When GeCl4 adsorbed on Si(100)-(2×1) with H-Si-Si-H surface dimers (one H per dimer atom) (1.18 nm² surface unit cell, gas-phase pressure of 10 Pa) is calculated with transition-state theory on HSE06-D3(BJ)//r²SCAN+rVV10 (remark: not checked against measurements), the log10 of the equilibrium fractional coverage by the intact molecule at 250 °C, ignoring reactions is -8.0.
We ran rev-vdW-DF2 on the band of the bend of OH bonded to Si (mixed with the motion of the slab's own bonds; Si-O stretch of OH bonded to Si; the 3rd highest in wavenumber of 4 such; one mode per cell) at the reacting site before the step O-H* + SiMe2(NMe2)2 → O-SiMe(NMe2)2* + CH4 on amorphous SiO2 with 4.1 OH per nm² (1.5 nm² cell) (remark: not checked against measurements; one small patch, and a learned potential made the glass; less sure, as it couples to atoms that were held) and found that its surface-normal component of the infrared intensity per cell is 62 km/mol.
We ran harmonic transition-state theory on optB88-vdW//rev-vdW-DF2 on the reaction Rh(acac)3* → Rh(acac)2* + acac* on Rh(111) precovered with 3.8 NH per nm² (1.57 nm² cell, acac: acetylacetonate) (remark: the same calculation in rev-vdW-DF2 missed its lab check on clean surfaces' barriers; any barrier to entering the layer is left out; only an estimate, as no saddle converged; may be too fast, as any rise to the separated fragments isn't counted) and found that its decadic logarithm of the reactive sticking coefficient at 300 °C in the absence of blocking by the layer is -6.4.
When I⁻ production by DEA to gas-phase RhI2 with RhI as the neutral fragment is calculated with PBE0-D3(BJ)//ωB97X-D3(BJ) (remark: not checked against measurements; a ground state's spin is unsure), the E_th (thermochemical, 0 K) is -0.86 eV.
When Ta at the coincidence interface of Mo(110) with N-terminated WC-type TaN(0001) (one solute atom per 1.05 nm², matched at 15:14 surface cells, rotated by 0.4°, TaN strained by 1.4% and -0.7%) is calculated with r2SCAN meta-GGA (remark: not checked against measurements; an idealized interface, with no sites tried inside the TaN; the fracture surfaces are metastable), the fracture-surface segregation energy of a solute in Mo, from a bulk substitutional site to the Mo fracture surface, negative if bound is -0.07 eV.
We ran r²SCAN + spin-orbit coupling + Boltzmann transport with a constant mean free path on orthorhombic Ti3Pt5 (Ibam, #72) (r2SCAN-optimized geometry with lattice parameters a < c < b) (remark: the same calculation in r2SCAN missed its lab check) and found that its ordinary R_H (B ∥ a, B → 0, 295 K) is 2.82 ×10⁻¹⁰ m³/C, its ordinary R_H at 295 K (H ∥ b, low-field limit, negative if electron-like) is -0.886 ×10⁻¹⁰ m³/C, its 295 K low-field ordinary Hall coefficient (B along c, electrons negative, holes positive) is 6.25 ×10⁻¹⁰ m³/C and its direction-averaged ordinary low-field Hall coefficient R_H at 295 K (negative for electrons) is 2.73 ×10⁻¹⁰ m³/C.
We ran ωB97M-V//PBE0-D3(BJ) on the gas-phase reaction Cu(acac)(PH3) → Cu(acac) + PH3 (acac: acetylacetonato) (remark: this method missed its lab check) and found that its BDE_298 is 126.6 kJ/mol, its ΔG (298 K, 1 bar) is 90 kJ/mol, its ΔG (500 K, 1 bar) is 63 kJ/mol and its ΔG (700 K, 1 bar) is 36 kJ/mol.
We ran ωB97M-V//PBE0-D3(BJ) on the gas-phase reaction NbI4 → NbI3 + I (remark: not checked against measurements; unsure, as CCSD(T) disagrees) and found that its 298 K enthalpy of reaction is 246.4 kJ/mol.
When a Ga vacancy near the interface of Al2O3 on GaN(0001) (GaN (0001) Ga-face against Al2O3, interface 1, 0.8 Å into GaN, site bonded to 3 N + 1 O) is calculated with HISS (remark: one site in one model; includes a wider rearrangement of the stack; not converged with the cell's size; the same calculation in HSE06 missed its lab check), the -2/-3 trap level above the GaN valence band edge is 2.72 eV.
We ran HSE06 on r²SCAN geometries on an ordered alloy formed by replacing 1 out of every 4 Al atoms with Sc in AlN (P6_3mc, #186) (B4 (wurtzite) lattice, electrically neutral P3m1 cell of Al3ScN4, layered ordering with all-Sc (0001) planes, [-12-10] shear deformation on (10-10), all other stresses held at zero) (remark: not checked against measurements; earlier instabilities weren't tested) and found that its theoretical strength in shear τ_th (estimated at the strain of the r²SCAN stress peak) is 13.6 GPa.
When the isolated neutral C–Si diatomic system (lowest-lying state found, measured from the free-atom dissociation limit) is calculated with scalar-relativistic r²SCAN (remark: not checked against measurements), the interatomic potential energy U(r) at r = 0.07 Å is 10888.9 eV, the interatomic potential energy U(r) at r = 0.1 Å is 6465.5 eV, the interatomic potential energy U(r) at r = 0.125 Å is 4543.5 eV, the interatomic potential energy U(r) at r = 0.15 Å is 3358.7 eV, the interatomic potential energy U(r) at r = 0.2 Å is 2039.4 eV and the interatomic potential energy U(r) at r = 0.25 Å is 1344.2 eV.
We ran DFT (PBEsol) on Ti3 cluster on W(110) (most stable configuration found, no reaction with the surface) (remark: the same calculation in r2SCAN+rVV10 missed its lab check) and found that its energy gain per atom on clustering of isolated adatoms (positive if clustering is favorable) is 0.27 eV, its ΔE for detaching one adatom to infinite separation on the surface is 0.49 eV, its excess energy per atom relative to the bulk metal is -0.29 eV and its binding energy per atom relative to free atoms (positive = bound) is 6.12 eV.